- Bi2CaTe4 [R-3m]: derived from perturbation theory for the dielectric response (r2SCAN) maximum principal refractive index n_max 3.93, average Born effective charge of Bi 4.80 e
- S3Sb2 [R-3m]: derived from perturbation theory for the dielectric response (r2SCAN) maximum principal refractive index n_max 4.35, average Born effective charge of Sb 5.44 e